Formula  Space group  Case  Theory  Remark  Result
O atom loss from gas-phase SiOClBr⁻ to give SiClBr⁻  -  -  ωB97M-V//ωB97X-D3(BJ)  not checked against measurements  reaction energy for dissociation at 0 K 5.98 eV
amorphous SiO2 with 4.1 OH/nm²  -  reaction C3H9OSi* + H* → C3H10OSi at a full inhibitor layer of (dimethylamino)trimethylsilane (bound by SiMe3(NMe2) + H* → SiC3H9* + C2H7N; 2.8 per nm²), surface cell area 1.45 nm²  r²SCAN+rVV10  this method missed its lab check on layers' densities and losses; one patch of a glass that a learned potential made; the slab has a lower form  ΔE_rxn to the adsorbed products 1.48 eV; reaction energy including product desorption 2.16 eV; product desorption energy 0.68 eV
Mo_4 cluster on the clean Ta-terminated θ-TaN(0001) surface  -  lowest-lying isomer found, unreacted with the support  RPBE  the same calculation in r2SCAN+rVV10 missed its lab check  −E_form per atom of the adsorbed cluster, relative to isolated adatoms (positive = stable) 0.40 eV; ΔE for detaching one adatom to infinite separation on the surface 0.68 eV; E_form per atom (vs. bulk metal) 0.49 eV; binding energy per atom relative to free atoms (positive = bound) 5.16 eV; splitting energy into 2-atom + 2-atom adsorbed clusters 0.19 eV
Si_2O≡Si dangling bond near the Si(001)/HfO2 interface  -  0.4 Å into the Si from interface 1, the upper (001) face of Si against HfO2, total charge 0, reaction: Si• + H2O → Si-OH + H  HISS  one path at one site in one model; the released atom ends up bonded, not free; an end point may not be fully relaxed; more than one step, with one saddle converged; not checked against measurements  reverse energy barrier 0.95 eV
Mo (110), bare  -  MoCl5 adsorbed, surface cell area 1.12 nm²  r²SCAN+rVV10  a lower, reacted state exists  shortest Mo–Mo distance between the molecule and the surface 2.58 Å; minimum Cl(molecule)–Mo(surface) distance 2.41 Å; maximum Mo-Cl bond elongation upon adsorption 16 %; Bader charge of the adsorbate -1.80 e
hydroxylated bixbyite Y2O3(111), with 3.1 bridging OH per nm², after replacing 0.5 OH per nm² by Cl  -  reaction OH(surface) + 1/2 Cl2(g) → Cl(surface) + 1/2 O2(g) + 1/2 H2(g), 1.94 nm² cell  rev-vdW-DF2//r²SCAN+rVV10  not checked against measurements  average reaction energy from zero to this coverage 0.57 eV
the gas-phase dissociation GeH2FCl → GeH2Cl + F  -  -  PBE0-D3(BJ)//ωB97X-D3(BJ)  not checked against measurements  bond dissociation energy at 0 K 5.21 eV
AlAs  F-43m  O on As's site at the intrinsic stacking fault on (111), charge +1  r²SCAN  -  Bader charge on O at the site closest to the fault plane -1.78 e; nearest-neighbor distance of O on the site nearest the fault plane 1.929 Å; Bader charge of O far from the fault -1.78 e; O nearest-neighbour distance far from the fault plane 1.933 Å